First-principles data

- SnO2 (P42/mnm) with F on 3.12% of the O sites (1.7×10²¹ cm⁻³), periodic array of neutral dopants, at the undoped r2SCAN lattice, no spin-orbit coupling: LAK on r²SCAN geometries (remark: not checked against measurements) folding-corrected band slope dE/dk at the Fermi surface relative to the undoped band's 0.99, retained spectral weight (unfolded band, Fermi surface) 97 %, F-projected weight of the band at E_F 1.1 %, Fermi-surface band character from the original atom on the dopant site, before substitution 1.4 %
- hexagonal ZnO (P63mc) in which Si substitutes for 2.08% of the Zn (dopant concentration 8.8×10²⁰ cm⁻³), periodic array of neutral dopants, at the undoped r2SCAN lattice, no spin-orbit coupling: HSE06 on r²SCAN geometries (remark: not checked against measurements) folding-corrected band slope dE/dk at the Fermi surface relative to the undoped band's 1.02, retained spectral weight (unfolded band, Fermi surface) 97 %, Si-projected weight of the band at E_F 0.5 %, Fermi-surface band character from the original atom on the dopant site, before substitution 0.9 %
- Si (Fd-3m) with Al on 1.85% of the Si sites (9.2×10²⁰ cm⁻³), periodic array of neutral dopants, at the undoped r2SCAN lattice, no spin-orbit coupling: r2SCAN (remark: not checked against measurements) folding-corrected band slope dE/dk at the Fermi surface relative to the undoped band's 0.96, retained spectral weight (unfolded band, Fermi surface) 85 %, Al-projected weight of the band at E_F 5.4 %, Fermi-surface band character from the original atom on the dopant site, before substitution 1.9 %
- InAs (F-43m) with Sc on 6.25% of the In sites (1.1×10²¹ cm⁻³), periodic array of neutral dopants, at the undoped r2SCAN+rVV10 lattice, no spin-orbit coupling: TASK on r²SCAN geometries (remark: not checked against measurements) conduction-band velocity normalised to the undoped value, after correction for supercell folding, at the energy to which one electron per dopant would fill the band 0.88, spectral weight retained by the unfolded CB at the energy that one electron per dopant would fill it to 66 %, Sc contribution to the conduction band at the energy reached by filling it with one electron per dopant 17 %, host CB weight on the substitution site before doping (at E_F for one electron per dopant) 3.2 %
- Be-substituted InGaZnO₄ (R3m, 11.1% of the Zn sublattice, 1.4×10²¹ cm⁻³), crystal with Ga and Zn in separate layers, periodic array of neutral dopants, at the undoped r2SCAN lattice, no spin-orbit coupling: HSE06 on r²SCAN geometries (remark: not checked against measurements) conduction-band velocity normalised to the undoped value, after correction for supercell folding, at the energy to which one electron per dopant would fill the band 0.99, spectral weight retained by the unfolded CB at the energy that one electron per dopant would fill it to 98 %, Be contribution to the conduction band at the energy reached by filling it with one electron per dopant 0.4 %, host CB weight on the substitution site before doping (at E_F for one electron per dopant) 0.9 %
- 4H-SiC (P63mc) with Ge on 2.08% of the Si sites (1.0×10²¹ cm⁻³), periodic array of neutral dopants, site beside 4 C (hexagonal), at the undoped r2SCAN lattice, site symmetry 3m, no spin-orbit coupling: TASK on r²SCAN geometries (remark: not checked against measurements; another form is close in energy, and other methods may prefer it) conduction-band velocity normalised to the undoped value, after correction for supercell folding, at the energy to which one electron per dopant would fill the band 0.99, spectral weight retained by the unfolded CB at the energy that one electron per dopant would fill it to 99 %, Ge contribution to the conduction band at the energy reached by filling it with one electron per dopant 1.2 %, host CB weight on the substitution site before doping (at E_F for one electron per dopant) 1.5 %
- InP (F-43m) with Se on 3.7% of the P sites (7.3×10²⁰ cm⁻³), periodic array of neutral dopants, at the undoped r2SCAN+rVV10 lattice, no spin-orbit coupling: HSE06 on r²SCAN geometries (remark: not checked against measurements) folding-corrected band slope dE/dk at the Fermi surface relative to the undoped band's 0.99, retained spectral weight (unfolded band, Fermi surface) 96 %, Se-projected weight of the band at E_F 4.0 %, Fermi-surface band character from the original atom on the dopant site, before substitution 1.5 %
- SiGe (space group F-43m) doped with Bi to 1.5×10²¹ cm⁻³ (6.25% substitution of Si), ordered alloy, periodic array of neutral dopants, at the undoped r2SCAN lattice, no spin-orbit coupling: HSE06 on r²SCAN geometries (remark: not checked against measurements) folding-corrected band slope dE/dk at the Fermi surface relative to the undoped band's 1, retained spectral weight (unfolded band, Fermi surface) 76 %, Bi-projected weight of the band at E_F 10 %, Fermi-surface band character from the original atom on the dopant site, before substitution 3.0 %
- 4H-SiC (P63mc) with Ga on 2.78% of the C sites (1.3×10²¹ cm⁻³), periodic array of neutral dopants, site beside 4 Si (hexagonal), at the undoped r2SCAN lattice, site symmetry 3m, no spin-orbit coupling: LAK on r²SCAN geometries (remark: not checked against measurements; another form is close in energy, and other methods may prefer it) band velocity relative to the undoped band's (corrected for the array's band folding, valence band, at the level that one hole per dopant would reach) 0.92, spectral weight kept by the valence band after unfolding, at the nominal E_F for one hole per dopant 74 %, share of the band on Ga (valence band, at the level that one hole per dopant would reach) 0.6 %, share of the band on the replaced atom before doping (valence band, at the level that one hole per dopant would reach) 2.1 %
- InGaZnO4 (R3m) with Hf on 4% of the Ga sites (4.9×10²⁰ cm⁻³), crystal with Ga and Zn in separate layers, periodic array of neutral dopants, at the undoped r2SCAN lattice, no spin-orbit coupling: LAK on r²SCAN geometries (remark: not checked against measurements) folding-corrected band slope dE/dk at the Fermi surface relative to the undoped band's 0.99, retained spectral weight (unfolded band, Fermi surface) 99 %, Hf-projected weight of the band at E_F 0.4 %, Fermi-surface band character from the original atom on the dopant site, before substitution 0.7 %
- ZnO (P63mc) with Be on 2.78% of the Zn sites (1.2×10²¹ cm⁻³), periodic array of neutral dopants, at the undoped r2SCAN lattice, no spin-orbit coupling: TASK on r²SCAN geometries (remark: not checked against measurements) conduction-band velocity normalised to the undoped value, after correction for supercell folding, at the energy to which one electron per dopant would fill the band 0.99, spectral weight retained by the unfolded CB at the energy that one electron per dopant would fill it to 98 %, Be contribution to the conduction band at the energy reached by filling it with one electron per dopant 0.4 %, host CB weight on the substitution site before doping (at E_F for one electron per dopant) 1.2 %
- InP (F-43m) with Bi on 6.25% of the P sites (1.2×10²¹ cm⁻³), periodic array of neutral dopants, at the undoped r2SCAN+rVV10 lattice, no spin-orbit coupling: TASK on r²SCAN geometries (remark: not checked against measurements) conduction-band velocity normalised to the undoped value, after correction for supercell folding, at the energy to which one electron per dopant would fill the band 1.03, spectral weight retained by the unfolded CB at the energy that one electron per dopant would fill it to 89 %, Bi contribution to the conduction band at the energy reached by filling it with one electron per dopant 1.4 %, host CB weight on the substitution site before doping (at E_F for one electron per dopant) 2.9 %
- F-43m InP host with silicon incorporated at 3.7% of the phosphorus lattice positions (7.3×10²⁰ cm⁻³), periodic array of neutral dopants, at the undoped r2SCAN+rVV10 lattice, no spin-orbit coupling: r2SCAN (remark: not checked against measurements) folding-corrected band slope dE/dk at the Fermi surface relative to the undoped band's 0.99, retained spectral weight (unfolded band, Fermi surface) 75 %, Si-projected weight of the band at E_F 9.4 %, Fermi-surface band character from the original atom on the dopant site, before substitution 2.7 %
- 3C-SiC (F-43m) with Sb on 3.7% of the Si sites (1.8×10²¹ cm⁻³), periodic array of neutral dopants, at the undoped r2SCAN lattice, no spin-orbit coupling: LAK on r²SCAN geometries (remark: not checked against measurements) folding-corrected band slope dE/dk at the Fermi surface relative to the undoped band's 1, retained spectral weight (unfolded band, Fermi surface) 99 %, Sb-projected weight of the band at E_F 9.3 %, Fermi-surface band character from the original atom on the dopant site, before substitution 2.6 %
- InAs (space group F-43m) doped with Tl to 1.1×10²¹ cm⁻³ (6.25% substitution of In), periodic array of neutral dopants, at the undoped r2SCAN+rVV10 lattice, no spin-orbit coupling: TASK on r²SCAN geometries (remark: not checked against measurements) conduction-band velocity normalised to the undoped value, after correction for supercell folding, at the energy to which one electron per dopant would fill the band 0.98, spectral weight retained by the unfolded CB at the energy that one electron per dopant would fill it to 76 %, Tl contribution to the conduction band at the energy reached by filling it with one electron per dopant 16 %, host CB weight on the substitution site before doping (at E_F for one electron per dopant) 3.2 %
- heavily cadmium-doped ZnO (P63mc, 6.25% of the zinc replaced, 2.6×10²¹ dopant atoms/cm³), periodic array of neutral dopants, at the undoped r2SCAN lattice, no spin-orbit coupling: LAK on r²SCAN geometries (remark: not checked against measurements) conduction-band velocity normalised to the undoped value, after correction for supercell folding, at the energy to which one electron per dopant would fill the band 0.99, spectral weight retained by the unfolded CB at the energy that one electron per dopant would fill it to 97 %, Cd contribution to the conduction band at the energy reached by filling it with one electron per dopant 6.8 %, host CB weight on the substitution site before doping (at E_F for one electron per dopant) 2.7 %
- diamond-structure Ge (Fd-3m) in which Ga replaces 1.56% of the atoms (N_Ga = 6.8×10²⁰ cm⁻³), periodic array of neutral dopants, at the undoped r2SCAN lattice, no spin-orbit coupling, conduction band edge taken at L: HSE06 on r²SCAN geometries (remark: not checked against measurements) folding-corrected band slope dE/dk at the Fermi surface relative to the undoped band's 1.01, retained spectral weight (unfolded band, Fermi surface) 96 %, Ga-projected weight of the band at E_F 2.7 %, Fermi-surface band character from the original atom on the dopant site, before substitution 1.6 %
- F-43m SiGe host with bismuth incorporated at 1.56% of the germanium lattice positions (3.7×10²⁰ cm⁻³), ordered alloy, periodic array of neutral dopants, at the undoped r2SCAN lattice, no spin-orbit coupling: LAK on r²SCAN geometries (remark: not checked against measurements) folding-corrected band slope dE/dk at the Fermi surface relative to the undoped band's 1.02, retained spectral weight (unfolded band, Fermi surface) 70 %, Bi-projected weight of the band at E_F 8.4 %, Fermi-surface band character from the original atom on the dopant site, before substitution 0.8 %
- SnO2 (P42/mnm) with H on 1.56% of the O sites (8.6×10²⁰ cm⁻³), periodic array of neutral dopants, at the undoped r2SCAN lattice, no spin-orbit coupling: TASK on r²SCAN geometries (remark: not checked against measurements) folding-corrected band slope dE/dk at the Fermi surface relative to the undoped band's 0.83, retained spectral weight (unfolded band, Fermi surface) 85 %, H-projected weight of the band at E_F 0.6 %, Fermi-surface band character from the original atom on the dopant site, before substitution 0.7 %
- Ge (Fd-3m) with Ga on 0.781% of the Ge sites (3.4×10²⁰ cm⁻³), periodic array of neutral dopants, at the undoped r2SCAN lattice, no spin-orbit coupling, conduction band edge taken at L: LAK on r²SCAN geometries (remark: not checked against measurements) folding-corrected band slope dE/dk at the Fermi surface relative to the undoped band's 0.99, retained spectral weight (unfolded band, Fermi surface) 96 %, Ga-projected weight of the band at E_F 1.8 %, Fermi-surface band character from the original atom on the dopant site, before substitution 0.8 %
- R3m-structured InGaZnO₄ with 7.7×10²⁰ H atoms per cubic centimeter in place of 1.56% of its O atoms, crystal with Ga and Zn in separate layers, periodic array of neutral dopants, site beside 1 Ga and 3 Zn, at the undoped r2SCAN lattice, no spin-orbit coupling: LAK on r²SCAN geometries (remark: not checked against measurements) folding-corrected band slope dE/dk at the Fermi surface relative to the undoped band's 0.91, retained spectral weight (unfolded band, Fermi surface) 94 %, H-projected weight of the band at E_F 0.3 %, Fermi-surface band character from the original atom on the dopant site, before substitution 0.7 %
- diamond-structure Ge (Fd-3m) in which B replaces 1.85% of the atoms (N_B = 8.1×10²⁰ cm⁻³), periodic array of neutral dopants, at the undoped r2SCAN lattice, no spin-orbit coupling, conduction band edge taken at L: r2SCAN (remark: not checked against measurements) folding-corrected band slope dE/dk at the Fermi surface relative to the undoped band's 0.99, retained spectral weight (unfolded band, Fermi surface) 99 %, B-projected weight of the band at E_F 1.4 %, Fermi-surface band character from the original atom on the dopant site, before substitution 1.9 %
- 4H-SiC (space group P6₃mc) in which Al replaces 2.08% of the C atoms (1.0×10²¹ cm⁻³), periodic array of neutral dopants, site beside 4 Si (hexagonal), at the undoped r2SCAN lattice, site symmetry 3m, no spin-orbit coupling: r2SCAN (remark: not checked against measurements; another form is close in energy, and other methods may prefer it) band velocity relative to the undoped band's (corrected for the array's band folding, valence band, at the level that one hole per dopant would reach) 0.79, spectral weight kept by the valence band after unfolding, at the nominal E_F for one hole per dopant 75 %, share of the band on Al (valence band, at the level that one hole per dopant would reach) 0.6 %, share of the band on the replaced atom before doping (valence band, at the level that one hole per dopant would reach) 1.6 %
- F-43m InAs host with bismuth incorporated at 1.56% of the arsenic lattice positions (2.8×10²⁰ cm⁻³), periodic array of neutral dopants, at the undoped r2SCAN+rVV10 lattice, no spin-orbit coupling: TASK on r²SCAN geometries (remark: not checked against measurements) conduction-band velocity normalised to the undoped value, after correction for supercell folding, at the energy to which one electron per dopant would fill the band 1, spectral weight retained by the unfolded CB at the energy that one electron per dopant would fill it to 99 %, Bi contribution to the conduction band at the energy reached by filling it with one electron per dopant 0.5 %, host CB weight on the substitution site before doping (at E_F for one electron per dopant) 0.7 %
- InGaZnO4 (R3m) with Ta on 25% of the Zn sites (3.1×10²¹ cm⁻³), crystal with Ga and Zn in separate layers, periodic array of neutral dopants, at the undoped r2SCAN lattice, site symmetry m, no spin-orbit coupling: LAK on r²SCAN geometries (remark: not checked against measurements; another form is close in energy, and other methods may prefer it; the mass is rough, as the band is strongly mixed) folding-corrected band slope dE/dk at the Fermi surface relative to the undoped band's 0.92
- SnO2 (P42/mnm) with Si on 3.12% of the Sn sites (8.6×10²⁰ cm⁻³), periodic array of neutral dopants, at the undoped r2SCAN lattice, no spin-orbit coupling: HSE06 on r²SCAN geometries (remark: not checked against measurements) conduction-band velocity normalised to the undoped value, after correction for supercell folding, at the energy to which one electron per dopant would fill the band 1, spectral weight retained by the unfolded CB at the energy that one electron per dopant would fill it to 99 %, Si contribution to the conduction band at the energy reached by filling it with one electron per dopant 0.7 %, host CB weight on the substitution site before doping (at E_F for one electron per dopant) 1.8 %
- Ti-substituted InGaZnO₄ (R3m, 11.1% of the Zn sublattice, 1.4×10²¹ cm⁻³), crystal with Ga and Zn in separate layers, periodic array of neutral dopants, at the undoped r2SCAN lattice, no spin-orbit coupling: HSE06 on r²SCAN geometries (remark: not checked against measurements) folding-corrected band slope dE/dk at the Fermi surface relative to the undoped band's 1.01, retained spectral weight (unfolded band, Fermi surface) 98 %, Ti-projected weight of the band at E_F 0.8 %, Fermi-surface band character from the original atom on the dopant site, before substitution 0.9 %
- diamond-structure Ge (Fd-3m) in which C replaces 0.463% of the atoms (N_C = 2.0×10²⁰ cm⁻³), periodic array of neutral dopants, at the undoped r2SCAN lattice, no spin-orbit coupling, conduction band edge taken at L: TASK on r²SCAN geometries (remark: not checked against measurements) conduction-band velocity normalised to the undoped value, after correction for supercell folding, at the energy to which one electron per dopant would fill the band 0.96, spectral weight retained by the unfolded CB at the energy that one electron per dopant would fill it to 85 %, C contribution to the conduction band at the energy reached by filling it with one electron per dopant 2.1 %, host CB weight on the substitution site before doping (at E_F for one electron per dopant) 0.5 %
- Nb-doped 2H-MoSe₂ (P63/mmc) with 2% of Mo sites substituted (3.2×10²⁰ cm⁻³), bulk layered crystal, periodic array of neutral dopants, at the undoped r2SCAN+rVV10 lattice, no spin-orbit coupling: TASK on r²SCAN+rVV10 geometries (remark: not checked against measurements) folding-corrected band slope dE/dk at the Fermi surface relative to the undoped band's 0.97, retained spectral weight (unfolded band, Fermi surface) 82 %, Nb-projected weight of the band at E_F 4.5 %, Fermi-surface band character from the original atom on the dopant site, before substitution 1.4 %
- P-doped 2H-WS₂ (P63/mmc) with 2.08% of S sites substituted (7.7×10²⁰ cm⁻³), bulk layered crystal, periodic array of neutral dopants, at the undoped r2SCAN+rVV10 lattice, no spin-orbit coupling: HSE06 on r²SCAN+rVV10 geometries (remark: not checked against measurements) folding-corrected band slope dE/dk at the Fermi surface relative to the undoped band's 0.99, retained spectral weight (unfolded band, Fermi surface) 84 %, P-projected weight of the band at E_F 6.2 %, Fermi-surface band character from the original atom on the dopant site, before substitution 0.7 %
- heavily selenium-doped ZnO (P63mc, 2.78% of the oxygen replaced, 1.2×10²¹ dopant atoms/cm³), periodic array of neutral dopants, at the undoped r2SCAN lattice, no spin-orbit coupling: r2SCAN (remark: not checked against measurements) conduction-band velocity normalised to the undoped value, after correction for supercell folding, at the energy to which one electron per dopant would fill the band 1.01, spectral weight retained by the unfolded CB at the energy that one electron per dopant would fill it to 95 %, Se contribution to the conduction band at the energy reached by filling it with one electron per dopant 1.9 %, host CB weight on the substitution site before doping (at E_F for one electron per dopant) 1.6 %
- SnO2 (P42/mnm) with Zr on 2.08% of the Sn sites (5.7×10²⁰ cm⁻³), periodic array of neutral dopants, at the undoped r2SCAN lattice, no spin-orbit coupling: LAK on r²SCAN geometries (remark: not checked against measurements) conduction-band velocity normalised to the undoped value, after correction for supercell folding, at the energy to which one electron per dopant would fill the band 0.99, spectral weight retained by the unfolded CB at the energy that one electron per dopant would fill it to 97 %, Zr contribution to the conduction band at the energy reached by filling it with one electron per dopant 0.2 %, host CB weight on the substitution site before doping (at E_F for one electron per dopant) 1.2 %